Calculated properties

Cd₅Se₂Te₃ [R3m, no. 160], +3.38% shear deformation between [1-100] and [11-20] by PBEsol+D3 -> calculated smallest valence-to-conduction band gap at the same k-point 0.212 eV
fluorite-type nickel disilicide by GGA-PBEsol -> lattice parameter a 5.390 Å, calculated density 4.871 g/cm^3, mean distance to the closest neighbouring atom 2.334 Å [lab value: a = 5.395 Å (fluorite), density = 4.83 g/cm³]
Ba₂La₂MnO₆ [I4/mmm, no. 139], uniaxially strained by -1.5% along [110], zero transverse strain by GGA-PBEsol -> mean distance to the closest neighbouring atom 2.257 Å, minimum first-shell distance around Mn 1.875 Å, longest Mn bond length in the first coordination shell 1.875 Å
Fe₃CoB₄ [Pm, no. 6] by GGA-PBEsol -> lattice parameter a 3.934 Å, b 2.965 Å, cell length c 5.272 Å, calculated density 7.284 g/cm^3, mean distance to the closest neighbouring atom 1.951 Å, β (conventional cell) 90.39 degrees
LiRhAl₂ [Fm-3m, no. 225] by r²SCAN -> DOS near EF (about ±0.2 eV) 0.352 states/eV per atom, mean carrier speed at the Fermi energy 8.628 10⁵ m/s, Hill shear modulus 65.88 GPa, Young's modulus (Voigt–Reuss–Hill average) 169.1 GPa, second-order elastic constant C11 172.4 GPa, second-order elastic constant C12 108.8 GPa
KMgAs [P4/nmm, no. 129] by GGA-PBEsol -> volume 26.4 Å3/atom
Re₂Se₂STe, two-dimensional structure by PW91 (remark: doubtful) -> electron work function 3.93 eV
ZrPtS₃Se, two-dimensional structure by LDA -> heat of formation -0.94 eV atom⁻¹